DFT results

When C on O's site next to interstitial H in α-quartz SiO2 in P3221 (charge +1, C1 symmetry, local vibrational mode: the only one, mainly a stretch of C-H) is calculated with DFT-r2SCAN, the fraction of the mode's kinetic energy localized on the defect's H atom is 0.93, the fraction of the mode's kinetic energy localized on the defect's C atom is 0.07 and the tilt of the defect H atom's oscillation direction away from the c-axis is 71 degrees. When a nearest-neighbor Hᵢ–V_O pair in baddeleyite-type hafnium dioxide (charge -2, at a 4-fold site of O, C1 symmetry, local vibrational mode: the highest of 3) is calculated with DFT-r2SCAN, the fraction of the mode's kinetic energy localized on the defect's H atom is 0.99. When a nearest-neighbor Hᵢ–V_C pair in 4H-carborundum (4H polytype, charge 0, Cs symmetry, local vibrational mode: the highest of 2, mainly a stretch of Si-H) is calculated with DFT-r2SCAN, the fraction of the mode's kinetic energy localized on the defect's H atom is 0.95, the fraction of the mode's kinetic energy on a Si atom 1.59 Å from the defect's H atom is 0.02 and the tilt of the defect H atom's oscillation direction away from the c-axis is 10 degrees. We ran DFT-r2SCAN on a nearest-neighbor Cᵢ–Sb_Si pair in diamond cubic elemental silicon (charge 0, Cs symmetry, local vibrational mode: the highest of 3) and found that its fraction of the mode's kinetic energy localized on the defect's C atom is 0.82, its fraction of the mode's kinetic energy on a Si atom 1.77 Å from the defect's C atom (larger fraction of 2 such atoms) is 0.08, its fraction of the mode's kinetic energy on a Si atom 1.80 Å from the defect's C atom is 0.08, its lesser of the fractional contributions to the mode kinetic energy from the 2 Si neighbours 1.77 Å away from the C of the defect is 0.02 and its vibration angle of the defect's C atom from a ⟨110⟩ direction is 12 degrees. When a nearest-neighbor C_Si–B_Si pair in beta-trisilicon tetranitride (charge 0, C1 symmetry, local vibrational mode: the 3rd highest of 5, in a phonon gap) is calculated with DFT-r2SCAN, the fractional contribution to the kinetic energy of the mode from one nitrogen atom located 1.57 Å from the defect boron is 0.21, the fractional contribution to the kinetic energy of the mode from one nitrogen atom located 1.58 Å from the defect boron is 0.12, the modal KE fraction (nearby N, higher value of 2) is 0.12, the fraction of the mode's kinetic energy localized on the defect's B atom is 0.11, the modal KE fraction (nearby N, lower value of 2) is 0.06 and the mode KE fraction on one nearby Si is 0.02. When Sc on Ga's site next to interstitial H in wurtzite GaN in P63mc (charge +1, Cs symmetry, local vibrational mode: the 4th highest of 5, mostly of atoms other than the defect's H, in a phonon gap) is calculated with DFT-r2SCAN, the fractional contribution to the kinetic energy of the mode from one nitrogen atom located 1.02 Å from the defect hydrogen is 0.62, the mode KE fraction on one nearby Sc is 0.15, the fraction of the mode's kinetic energy localized on the defect's H atom is 0.04 and the mode KE fraction on one nearby N is 0.04.